{"compound": "Zn₆Cd₂SeSTe₆", "space_group": "Cm", "method": "r2SCANh", "calculated electronic band gap [eV]": 1.76}
{"compound": "GaHg₂CuTe₄", "space_group": "I4̄2m", "method": "LAK", "remark": "doubtful: it includes the strain energy of another functional's geometry", "E_f [eV atom⁻¹]": -0.18}
{"compound": "Sr2P2O7", "space_group": "C2/m", "system": "(110) surface, 5.7 Å film", "method": "HSE12s", "calculated electronic band gap [eV]": 5.51}
{"compound": "ZnIrYLa", "space_group": "F4̄3m", "system": "Ba substituting for La (Ba_La), 1/8 substitution", "method": "DFT (PBEsol)", "DOS within ~0.4 eV of EF [states/eV per atom]": 0.597}
{"compound": "VNb₄ZrN₆", "space_group": "R3", "system": "neutral Nb-on-Zr antisite defect (Nb_Zr), 48-atom host supercell, chemical potentials taken from the elemental phases", "method": "HSE06 hybrid DFT", "remark": "doubtful: it includes the strain energy of another functional's geometry", "defect formation energy [eV]": 1.02}
{"compound": "ZnCuPt₂", "space_group": "R3̄m", "system": "(112̄0) slab, 5.5-Å-thick slab", "method": "HSE06 hybrid DFT", "remark": "doubtful: it includes the strain energy of another functional's geometry", "γ_surf [J/m^2]": 1.65}
{"compound": "ZnCsBr₃", "space_group": "C2/m", "system": "(001) slab, 11.6-Å-thick slab", "method": "DFT (PBEsol)", "calculated Eg^dir [eV]": 3.889}
{"compound": "SbTeBr", "space_group": "P3m1", "method": "r2SCAN meta-GGA", "calculated electronic band gap [eV]": 1.05}